{"compound": "Cs2AgSbBr6 double perovskite", "space_group": "Fm-3m", "method": "DFT-PBEsol", "cell volume per atom [Å^3/atom]": 34.0}
{"compound": "ordered ZrS1.5Te0.5", "space_group": "P3m1", "method": "DFT (LDA)", "remark": "doubtful: it includes the strain energy of another functional's geometry", "formation energy [eV/atom]": -1.34}
{"compound": "Ga2AlN3", "space_group": "Immm", "system": "under uniaxial strain of -1% in the [100] direction", "method": "PET-MAD-S 1.6 (machine-learned potential)", "cell volume per atom [Å^3/atom]": 8.9}
{"compound": "RuMnO4", "space_group": "Cmmm", "method": "PET-OMat-S (machine-learned potential)", "cell volume per atom [Å^3/atom]": 10.6}
{"compound": "ordered ZnS0.75Se0.25", "space_group": "Pm", "method": "mBJ", "effective mass of electrons [mₑ]": 0.25}
{"compound": "WS2", "system": "sheet, +0.8% biaxial strain in its plane", "method": "DFT-PBE", "calculated minimum direct band gap [eV]": 1.710}
{"compound": "rhombohedral perovskite mercury titanate", "space_group": "R-3c", "method": "SevenNet-0 (machine-learned potential)", "cell volume per atom [Å^3/atom]": 11.8}
{"compound": "ordered In1.5Ga0.5O3", "space_group": "R32", "system": "(10-10) biaxial strain, ε = +2.25%", "method": "rSCAN", "effective mass of electrons [mₑ]": 0.19}